First-principles data

At the DFT (PBEsol) level, the (10-10) surface of Ti3Co2Al3 in P-62m (11.6 Å film) shows a surface energy per unit area of 2.54 J/m^2.

According to BEEF-vdW, the (111) surface of Mg6Si2N in Fm-3m (4.9 Å film) has a surface energy per unit area of 0.83 J/m^2.

At the hybrid DFT (HSE06) level, the (010) surface of TiBi2 in Fddd (7.6 Å film) (remark: doubtful: it includes the strain energy of another functional's geometry) shows a surface energy per unit area of 0.82 J/m^2.

At the DFT (r2SCAN) level, the (11-20) surface of PtAg2Cu3 in R3m (4.1 Å film) shows a surface energy per unit area of 1.50 J/m^2.

At the r²SCAN+SOC level, the (1 1 0) surface plane of PdRh2Ru in P4/mmm (slab thickness = 7.6 Å) shows a surface energy per unit area of 2.52 J/m^2.

At the HISS level, the (1 0 0) surface plane of AlFe3 in I4/mmm (slab thickness = 6.0 Å) (remark: doubtful: it includes the strain energy of another functional's geometry) shows a surface energy per unit area of 1.64 J/m^2.

At the DFT (PBEsol) level, the (0 0 1) surface plane of Au2ScSi in Cmcm (slab thickness = 6.9 Å) (remark: doubtful: the cells may differ in a second way, such as a distortion that only some of them made, so their differences needn't come from the stated change) shows a surface energy per unit area of 1.56 J/m^2.

According to DFT (r2SCAN), the (1 1 0) surface plane of Zn3PtCa in Cmcm (slab thickness = 20.5 Å) has a surface energy per unit area of 1.03 J/m^2.

According to MACE-MPA-0+D3(BJ) (machine-learned potential), the (11-20) surface plane of InCdSbS in R3m (slab thickness = 6.6 Å) has a surface energy per unit area of 0.50 J/m^2.

At the r²SCAN+SOC level, the (11-20) surface of KCuTe in P63/mmc (8.8 Å film) shows a surface energy per unit area of 0.38 J/m^2.

At the DFT-LDA level, the (1 1 0) surface plane of GaIrTiMg in F-43m (slab thickness = 10.9 Å) (remark: doubtful: it includes the strain energy of another functional's geometry) shows a surface energy per unit area of 2.09 J/m^2.

At the PET-OMat-S (machine-learned potential) level, the (1 0 0) surface plane of Bi2PdLa in P4/nmm (slab thickness = 9.3 Å) shows a surface energy per unit area of 0.59 J/m^2.

At the r²SCAN+rVV10 level, the (010) surface of TaCo in Cmcm (4.1 Å film) shows a surface energy per unit area of 3.35 J/m^2.

According to TM, the (1 0 0) surface plane of SnIr2LaSb in P4/nmm (slab thickness = 4.4 Å) (remark: doubtful: it includes the strain energy of another functional's geometry) has a surface energy per unit area of 1.16 J/m^2.

According to DFT-LDA, the (0 1 0) surface plane of IrZr2P in P21/m (slab thickness = 5.7 Å) (remark: doubtful: it includes the strain energy of another functional's geometry) has a surface energy per unit area of 2.31 J/m^2.

Experiment gives Na (bcc, Im-3m) a mean surface energy of 0.273 J/m² (polycrystal, ultrasonic measurement). According to r²SCAN+D3(BJ), the (1 1 1) surface plane of body-centered cubic Na (slab thickness = 4.8 Å) (remark: doubtful: it includes the strain energy of another functional's geometry) has a surface energy per unit area of 0.30 J/m^2.

According to DFT (r2SCAN), the (11-20) surface plane of SnC in R-3m (slab thickness = 7.1 Å) has a surface energy per unit area of 0.48 J/m^2.

According to r²SCAN+SOC, the (110) surface of Pd4AuCu in P4/mmm (11.7 Å film) (remark: doubtful: it includes the strain energy of another functional's geometry) has a surface energy per unit area of 1.67 J/m^2.

According to EAM (force field), the (0 1 0) surface plane of Ni5Co in Cmmm (slab thickness = 10.4 Å) has a surface energy per unit area of 2.31 J/m^2.

According to hybrid DFT (HSE06), the (10-10) surface plane of In7Mg2 in P-31m (slab thickness = 10.3 Å) (remark: doubtful: it includes the strain energy of another functional's geometry) has a surface energy per unit area of 0.53 J/m^2.

At the DFT-LDA level, the (100) surface of Pd2InSb in P21/c (7.9 Å film) (remark: doubtful: it includes the strain energy of another functional's geometry) shows a surface energy per unit area of 1.32 J/m^2.

At the SevenNet-l3i5 (machine-learned potential) level, the (0 1 0) surface plane of HgCu2SiSSe3 in Cm (slab thickness = 12.0 Å) shows a surface energy per unit area of 0.35 J/m^2.

According to SevenNet-0 (machine-learned potential), the (0 0 1) surface plane of CuNi4Se8 in F-43m (slab thickness = 14.8 Å) has a surface energy per unit area of 0.19 J/m^2.

At the HISS level, the (0 0 1) surface plane of Rh4Ir5 in Immm (slab thickness = 17.1 Å) (remark: doubtful: it includes the strain energy of another functional's geometry) shows a surface energy per unit area of 3.49 J/m^2.